compound, space group, case, theory, remark, result
dissociation of gaseous Ga(AsH3) into Ga and AsH3, -, -, PBE0-D3(BJ)//ωB97X-D3(BJ), not checked against measurements, dissociation energy at 0 K 0.25 eV
an extra Cu atom in amorphous La2Si2O7, -, "charge 0, mean over cells' lowest sites", PBEsol on r2SCAN geometries, not checked against measurements; a learned potential made the glass; charge or spin leaves the guest in some cells, solution energy with bulk copper as the reference state 2.44 eV; incorporation energy relative to an isolated Cu atom -1.64 eV
gaseous Ni(PF3)4, -, name: tetrakis(trifluorophosphine)nickel, PBE0-D3(BJ)//ωB97X-D3(BJ), not checked against measurements; the double hybrid and the other functionals disagree, ionization energy without geometry relaxation 9.29 eV; adiabatic ionisation potential (AIP) 8.28 eV
"loss of one H atom from adsorbed CCHCHCHC(C)CHC to the Ru(0001) surface, leaving CCHC(C)CHCHCC* and H*, at an oxygen precoverage of 3.9 atoms per nm²", -, simulation cell of 1.02 nm² in the surface plane, harmonic transition-state theory on RPBE//rev-vdW-DF2, -, log10 of the rate constant of the forward reaction in s⁻¹ at 200 °C -3.6; log10 of the rate constant of the forward reaction in s⁻¹ at 300 °C -0.6; log10 of the rate constant of the forward reaction in s⁻¹ at 400 °C 1.5
monoclinic Al7BN8, Cm, "tungsten on the aluminum site, ordered alloy, 4b site with 4 N nearest neighbors at an average distance of 1.90 Å, chemical potentials set to those of the pure elements", r2SCAN with HSE06 band edges, not checked against measurements, formation energy ΔEf with the Fermi level at the center of the bandgap 4.65 eV; favored charge state for the Fermi level at the gap center 2 e
Li2LaTa2O7, I4/mmm, r2SCAN structure, PBEsol + Boltzmann transport with a constant mean free path, "the same calculation in r2SCAN missed its lab check; the mean Hall coefficient's sign depends on the scattering that is assumed; so anisotropic that a polycrystal's value can lie far from the mean; numerically unsure, as it hardly conducts in one direction", "ordinary RH at 295 K (H ∥ a, low-field limit, negative if electron-like) -4.80 ×10⁻¹⁰ m³/C; RH (ordinary, B → 0, B ∥ c, T = 295 K, negative if electron-like) -8.91 ×10⁻¹⁰ m³/C; direction-averaged initial slope dρ_H/dB of the ordinary Hall resistivity at 295 K (negative if electron-like) -6.17 ×10⁻¹⁰ m³/C"
"N dangling bond bonded to two Si, close to the interface of Si2N2O on (001) Si", -, "4.6 Å into the amorphous Si2N2O from interface 1, total charge 0, reaction: N• + H2 → N-H + H", HSE06 + transition-state theory with a kT/h prefactor, one path at one site in one model; not checked against measurements, "log10 k_−1 (k_−1 in s⁻¹, reverse step, ZPE-corrected) at 125 °C 7.2; log10 k_−1 (k_−1 in s⁻¹, reverse step, ZPE-corrected) at 400 °C 9.8"
underdense amorphous InGaZnO4 of density 4.75 g/cm³, -, "O atom (bonded to 2 Ga and 1 Zn; 2.93 Å from the defect) at an O vacancy holding one H (charge +1; as H on metal; the missing O was bonded to 2 In and 1 Ga; nearest metals Ga at 1.8 Å, In at 2.3 Å, In at 2.7 Å, Zn at 3.2 Å and In at 3.5 Å)", HSE06 on r2SCAN geometries, "such values missed their lab check; a learned potential made the glass; the sign means little, as η is near 1", ¹⁷O quadrupole coupling C_Q (eQV_zz/h) 5.70 MHz
the aqueous cleavage of the B-O bond of B(OH)2-OPO(OH)2 (a cluster model of borophosphosilicate glass) by acid hydrolysis with H3O⁺, -, "3 further explicit waters, etchant at 1 mol/L, associative path", ωB97M-V/SMD//B3LYP-D4, "this method missed its lab check; probably too high, as the hydronium must stay beside the bond", "Gibbs free energy of the reactant complex relative to the separated reactants at 25 °C 13.3 kJ/mol; Gibbs free energy change at 25 °C from the separated reactants to transition state 1 (B-O bond-forming step) 41.5 kJ/mol; relative Gibbs energy of intermediate 1 (adduct, 25 °C, separated reactants = 0) 30.8 kJ/mol; Gibbs free energy of the second intermediate (adduct) relative to the separated reactants at 25 °C 39.3 kJ/mol; G(TS3, B-O breaking) − ΣG(isolated reactants) at 25 °C 44.6 kJ/mol; ΔG of the product complex vs. separated reactants (25 °C) 4.4 kJ/mol"
Sn_3 on clean tetragonal W2N(001) (β-Mo2N structure), -, "most stable structure located, not reacted with the substrate", DFT (PBEsol), "the same calculation in r2SCAN+rVV10 missed its lab check; the surface is metastable, as it has a lower form", "−E_form per atom of the adsorbed cluster, relative to isolated adatoms (positive = stable) -0.33 eV; energy cost of splitting off one atom as an isolated adatom 0.05 eV"
Al(111) with 0.9 Br/nm² on the terrace, -, "etch step *Al + *Br → AlBr(g) (the Al is an adatom, and takes Br from the terrace), lateral cell area of 1.10 nm²", r2SCAN+rVV10, not checked against measurements, "ΔE_rxn including desorption of the products 1.19 eV; ΔE to the adsorbed final state, prior to desorption -0.26 eV; product desorption energy 1.45 eV; reaction energy with the product kept adsorbed in its lowest-energy geometry found -0.58 eV; desorption energy of the gaseous product from its lowest adsorbed form found 1.77 eV"
m-HfO2, -, "interstitial carbon, total spin moment of 0 μB in the 0 charge state and 1 μB in the -1 charge state, with a metastable structure in the -1 charge state", HSE06 hybrid DFT, one charge is never the lowest (negative U); from an extrapolated curve; such values missed their lab check, "Franck–Condon energy EFC in final charge state -1, from the ground-state geometry of initial charge state 0 1.76 eV; Huang–Rhys factor on the q = -1 potential energy surface, starting from the q = 0 structure 58"